Computed values

* CaZnPH (R-3m, #166): DFT (PBEsol) (remark: without LO-TO splitting) top zone-centre optical mode 1296 cm^-1
* BeCd2S2Se (Imm2): DFT (r2SCAN) density ρ 4.662 g/cc, average nearest-neighbor distance ⟨d_NN⟩ 2.381 Å, a-axis lattice constant 3.879 Å, b 3.939 Å, lattice parameter c 17.57 Å, mean distance between the beryllium site and the 4 closest atoms 2.252 Å